Calculated properties

* yttrium and tantalum co-doped HfO2, monoclinic P21/c polymorph, 6.25% and 6.25% of cation sites respectively, 0 GPa, Hf28Y2Ta2O64 quasirandom supercell, single configuration: HSE06 (remark: not checked against measurements) calculated E_gap (counting any defect levels) 5.2 eV
* dissociative attachment of a free electron to GaBr3 (gas phase, products GaBr2⁻ and Br): PBE0-D3(BJ)//ωB97X-D3(BJ) (remark: not checked against measurements) thermochemical reaction threshold ΔE(0 K) 0.41 eV
* c-silicon, H in an interstitial position paired with a monovacancy, charge state -1, C_3v symmetry: HSE06 at r²SCAN's lattice (remark: the ground state's spin is unsure) defect bond length d_H-Si from a single-k-point calculation in the 64-site supercell 1.496 Å
* gas-phase reaction SiCl3(CH2CH2CH3) + Si(O)(OSiH3)3 → SiCl3(CH2CHCH3) + Si(OH)(OSiH3)3, second reactant: a molecular model of a non-bridging oxygen, which is an Si-O radical; surface modeled: silica: ωB97X-D3(BJ) molar activation entropy from infinitely separated reactants along the doublet reaction path at 1 bar and 298 K -220.4 J/(mol K), ZPE correction to the doublet barrier height measured from the isolated reactants -2.5 kJ/mol
* gaseous Si(NMe2)(OEt), name: (dimethylamido)(ethoxo)silicon: binary-encounter-Bethe (BEB) theory on Hartree-Fock orbitals with an ωB97M-V threshold (remark: not checked against measurements) peak total electron-impact ionisation cross-section 17.5 Å², electron energy at the ionization cross section maximum 76 eV
* cubic zinc sulfide, Zn vacancy defect, energetically preferred configuration in each charge state: HSE06 (remark: not checked against measurements) change in defect formation energy at -1.5% volumetric strain under hydrostatic deformation, charge state 0 8 meV, change in defect formation energy at +1.5% volumetric strain under hydrostatic deformation, charge state 0 -25 meV, E_f(ε) − E_f(0) for charge state q = 0, biaxial strain ε = -2% in the (001) plane, most favorable orientation -155 meV, E_f(ε) − E_f(0) for charge state q = 0, biaxial strain ε = +2% in the (001) plane, most favorable orientation -112 meV, strain-induced shift in formation energy for the lowest-energy defect orientation, uniaxial stress along [110], -1% strain, q = 0 -62 meV, strain-induced shift in formation energy for the lowest-energy defect orientation, uniaxial stress along [110], +1% strain, q = 0 -27 meV
* amorphous indium gallium oxide with an atomic In:Ga ratio of 3:1, O atom (bonded to 3 In; 3.77 Å from the defect) at interstitial H (charge -1; as a hydroxyl; nearest metals In at 2.6 Å, In at 2.8 Å, In at 2.8 Å, In at 2.9 Å and Ga at 3.0 Å): LAK on r²SCAN geometries (remark: such values missed their lab check; a learned potential made the glass; the structure isn't a minimum in HSE06; it may ionize in a larger cell; metals trap two of the electrons, and in HSE06 such forms are almost never as stable as charge +1; includes a lasting rearrangement of the glass) ¹⁷O QCC (C_Q) 4.55 MHz
* aluminum (Al) (No. 225), relaxed (111)[11-2] shear, constant hydrostatic P = 8 GPa, stress and strain measured from the pressurized state: r2SCAN strain perpendicular to the slip plane at a shear strain of 1.4% 0.0 %, strain perpendicular to the slip plane at a shear strain of 3.5% 0.1 %, strain perpendicular to the slip plane at a shear strain of 7% 0.4 %, strain perpendicular to the slip plane at a shear strain of 10.5% 0.9 %, strain perpendicular to the slip plane at a shear strain of 14% 1.4 %
* process HF + Si(OH)3(OSiF3) → SiF3(OH) + SiF(OH)3 in the aqueous phase, non-ionized species at 1 mol·L⁻¹ in pure water, solvent not modeled explicitly: PBE0-D3(BJ)/SMD//B3LYP-D4 (remark: checked against only a few measurements; the continuum hydrates HF too weakly) free-energy change ΔG from reactants to products at 25 °C -33.1 kJ/mol
* amorphous SiO2 surface bearing 4.1 OH groups per nm², (cyclopentadienyl)tris(dimethylamido)hafnium adsorbed on a full inhibitor layer of bis(dimethylamino)dimethylsilane (bound by SiMe2(NMe2)2 + H* → SiC4H12N* + C2H7N; 2.1 per nm²), in-plane cell area 1.45 nm², pressure of the gas 10 Pa: transition-state theory on ωB97M-V//r²SCAN+rVV10 (remark: not checked against measurements; one patch of a glass that a learned potential made; the slab has a lower form; with estimated vibrations) common logarithm of the fraction of sites occupied by the intact molecule at equilibrium at 250 °C, disregarding reactions -7.2
* process HF + Si(NH2)2(NHSiH3)2 → SiH3(NH2) + SiF(NH2)2(NHSiH3) in the aqueous phase, non-ionized species at 1 mol·L⁻¹ in pure water, solvent not modeled explicitly: LC-ωPBE-D3(BJ)/SMD//B3LYP-D4 (remark: checked against only a few measurements; the continuum hydrates HF too weakly) free-energy change ΔG from reactants to products at 25 °C -76.7 kJ/mol
* gallium arsenide (GaAs) (No. 216), tensile axis ∥ [100], all other σij = 0: PBEsol true tensile stress σ at ε = 1% 0.79 GPa, true tensile stress σ at ε = 2.5% 2.04 GPa, true tensile stress σ at ε = 5% 4.18 GPa, true tensile stress σ at ε = 7.5% 6.37 GPa, true tensile stress σ at ε = 10% 8.56 GPa, true tensile stress σ at ε = 12.5% 10.6 GPa
* intermediate formed during Zr–O scission of the ZrO2 model cluster Zr(OH)3-OZr(OH)3 by aqueous NH3, 3 further explicit waters, etchant at 1 mol/L, a path on which the metal first binds the new group; at this point: with the bond whole and a new group other than water on the metal: ωB97M-V/SMD//B3LYP-D4 Wiberg index of the scissile Zr–O bond to the leaving group 0.41, partial charge on the central Zr from IAO population analysis 1.70 e, IAO charge on the leaving O -0.83 e, Wiberg bond index (WBI) for the new Zr-N bond 0.31
* wurtzite GaN with Zn on 18.8% of the cation sites and compensating vacancies on 6.25% of the N sites, stress-free, one quasi-random Ga39Zn9N45 cell: r²SCAN+rVV10 mass density 5.856 g cm⁻³, effective polar phonon frequency perpendicular to the c axis 546 cm⁻¹, effective polar phonon frequency along the c axis 509 cm⁻¹
* amorphous Al2O3 bearing 7.2 OH groups per square nanometer, C atom (bonded to 3 H and N) of intact adsorbed MeNH2, surface coverage 0.90 nm⁻²: PBEsol ΔSCF on r²SCAN+rVV10 geometries (remark: one small patch, and a learned potential made the glass; the surface is metastable, as it has a lower form) C 1s BE (vs. E_vac of the adsorbate-free surface, one-point calibration to experiment) 291.69 eV
* reaction PHCl2(g) + e⁻ → PCl2⁺(g) + H(g) + 2e⁻: PBE0-D3(BJ)//ωB97X-D3(BJ) (remark: not checked against measurements) thermochemical reaction threshold ΔE(0 K) 11.60 eV
* gaseous Ti(SiMe3)Cl3⁻, doublet, anion of: trichloro(trimethylsilyl)titanium: ωB97X-D3(BJ) Hirshfeld charge of the titanium atom 0.21 e, Hirshfeld charge on the trimethylsilyl ligand -0.29 e, lowest Hirshfeld partial charge on any Cl atom -0.33 e, maximum Hirshfeld atomic charge q_max(Cl) -0.28 e, Hirshfeld spin population on the Ti atom 0.92, Hirshfeld spin population on the trimethylsilyl ligand 0.01
* rutile germanium dioxide (No. 136), O vacancy defect paired with an Al atom occupying a Ge lattice site, q = +1: r2SCAN Q_O (Bader, single atom at r = 1.8 Å from the defect centre) -1.38 e, average Bader charge of 2 O atoms 2.0 Å from the defect center -1.38 e, Q_O (Bader, single atom at r = 2.2 Å from the defect centre) -1.39 e, Q_Ge (Bader, single atom at r = 2.5 Å from the defect centre) 2.50 e, Q_O (Bader, single atom at r = 2.8 Å from the defect centre) -1.41 e, average Bader charge of 4 O atoms 2.9 Å from the defect center -1.27 e
* titanium diboride (TiB2) (No. 191), Co atom occupying a Ti lattice site, chemical potentials bounded by the elemental phases or spontaneous vacancy formation, competing compounds not considered: RPBE on r²SCAN geometries (remark: not checked against measurements; may not be converged with the cell's size) Co impurity formation energy in the Ti-rich limit, referenced to bulk Co 4.13 eV, Co impurity formation energy in the B-rich limit, referenced to bulk Co 1.02 eV
* single silver adatom on Ag(111) under a 3% biaxial tensile strain: PBEsol (remark: not checked against measurements) surface migration energy by the hopping mechanism, easiest direction 0.074 eV
* interstitial H in amorphous InGaZnO4 (cooled at 270 K/ps), 168-atom sample no. 2: r2SCAN (remark: a learned potential made the glass; not checked against measurements; the RPA puts such levels lower in energy; the trap may ionise in a larger cell) energy separation EC − ET for the +1/-1 transition between the lowest-energy sites of the two charge states -0.71 eV
* bare Pnma-NiSi(010) (shortest cell edge along b), Si atom (bonded to 2 H and N, and to Ni of the surface) of intact adsorbed trisilylamine, surface coverage 0.89 nm⁻²: r²SCAN ΔSCF on r²SCAN+rVV10 geometries (remark: not checked against measurements; the thin slab distorts; the surface is metastable, as it has a lower form; partly dissociated, with a bond stretched by over 18%; at best metastable, as a reacted form is lower) Si 2p3/2 core-level shift (CLS) referenced to Si coordinated by 3 H and N in gas-phase SiH3(NSi2H6), aligned to the vacuum level by adding the adsorbate-free surface's work function -1.81 eV, initial-state part of the Si 2p3/2 shift (relative to Si bonded to 3 H and N in gaseous SiH3(NSi2H6), after adding the adsorbate-free surface's work function) 1.20 eV, final-state (screening) part of the Si 2p3/2 shift (relative to Si bonded to 3 H and N in gaseous SiH3(NSi2H6), after adding the adsorbate-free surface's work function) -3.01 eV
* gas-phase reaction SiH3(OSiMe3) → SiH2 + SiMe3(OH): transition-state theory on PBE0-D3(BJ) (remark: not checked against measurements; the saddle lies below the separated products) common logarithm of the unimolecular rate coefficient in the high-pressure limit (s⁻¹), 200 °C -22.2, common logarithm of the unimolecular rate coefficient in the high-pressure limit (s⁻¹), 300 °C -15.9, common logarithm of the unimolecular rate coefficient in the high-pressure limit (s⁻¹), 400 °C -11.5
* rupture of the Si–N bond of Si(NH2)2(OH)-NHSiH3 (a molecular model of silicon nitride) by the HF2⁻ anion together with the NH4⁺ cation in water, associative reaction path, 1 M etchant as a preformed complex, 3 added explicit waters: LC-ωPBE-D3(BJ)/SMD//B3LYP-D4 (remark: this method missed its lab check) G(reactant complex) − G(separated reactants) at 25 °C 0.6 kJ/mol, G_rel of the 1st TS (forming Si–F bond, 25 °C, zero at separated reactants) 23.9 kJ/mol, relative Gibbs energy of intermediate 1 (adduct, 25 °C, separated reactants = 0) -30.6 kJ/mol, relative Gibbs energy of TS2 (hydrogen transfer, 25 °C, separated reactants as zero) -19.7 kJ/mol, relative Gibbs energy of the adduct INT2 (25 °C, separated reactants as zero) -24.1 kJ/mol, Gibbs free energy of TS3 (Si-F bond formation) relative to the separated reactants at 25 °C 8.4 kJ/mol
* reaction GeH2Br(g) + e⁻ → GeHBr⁺(g) + H(g) + 2e⁻: CCSD(T)//ωB97X-D3(BJ) (remark: not checked against measurements) thermochemical reaction threshold ΔE(0 K) 11.17 eV
* (0001) surface of β-Si3N4 bearing 6.0 NH2 and 6.0 NH per square nanometer, band of the antisymmetric N-H stretch of hydrogen-bonded NH2 bonded to Si (one mode per cell) at the reacting site after the step N-H* + MoCl5 → N-MoCl4* + HCl, 1.5 nm² supercell: rev-vdW-DF2 (remark: such values missed their lab check in r2SCAN+rVV10; the product may have lower forms) ν̃_harm 3443 cm⁻¹
* the reaction W(CH3)Cl4* + H* → WCl4* + CH4* on W(110): RPBE//rev-vdW-DF2 (remark: this method puts whole depositions too far uphill) ΔE_rxn (species adsorbed separately) -0.02 eV
* Ge(100)-(2×1), with one H on each dimer atom, etch step (*Ge)2(*GeH)GeH + H2O(g) → (*Ge)(*GeH)GeH(OH) + *GeH (H2O breaking the Ge-Ge back bond), 1.28 nm² cell: transition-state theory on RPBE//r²SCAN+rVV10 (remark: r2SCAN+rVV10 missed its lab check on barriers) log10(rate/s⁻¹) per free site, from the gas at 1 Torr and 25 °C -26.4, log10(rate/s⁻¹) per free site, from the gas at 1 Torr and 250 °C -14.0, log10(rate/s⁻¹) per free site, from the gas at 1 Torr and 600 °C -7.3
* gas-phase reaction Ti(vinyl)Cl3 → TiHCl3 + C2H2: CCSD(T)//PBE0-D3(BJ) (remark: not checked against measurements) heat of reaction at 298 K (ΔH, negative if exothermic) 188.1 kJ/mol
* C substituting for N in a TiN(001)/monoclinic HfO2(010)/TiN(001) stack, outermost electrode layer at interface 1, site coordinated by 5 Ti, 9.4×10¹³ cm⁻²: r2SCAN (remark: one site in one model) nearest-neighbour distance of the C atom (C–Ti) 2.04 Å, atoms-in-molecules (AIM) net charge on the carbon atom -1.79 e
* clean ruthenium (0001) surface, dicarbonyl(cyclopentadienyl)cobalt adsorbed on a full inhibitor layer of bis(dimethylamino)dimethylsilane (bound by SiMe2(NMe2)2 → SiC6H17N2* + ½ H2; 1.9 per nm²), in-plane cell area 1.57 nm², pressure of the gas 10 Pa: transition-state theory on rev-vdW-DF2//r²SCAN+rVV10 (remark: not checked against measurements; it binds more strongly between the inhibitors; with estimated vibrations) common logarithm of the fraction of sites occupied by the intact molecule at equilibrium at 250 °C, disregarding reactions -9.7
* t-phase (P42/nmc) Hf0.5Zr0.5O2 with an uncompensated O-vacancy concentration of 1.56% of O sites, 0 GPa, Hf16Zr16O63 quasirandom supercell, single configuration: HSE06 (remark: not checked against measurements) shortest pseudocubic lattice parameter 5.064 Å, bpc (apc ≤ bpc ≤ cpc) 5.064 Å, longest edge of the pseudocubic cell 5.189 Å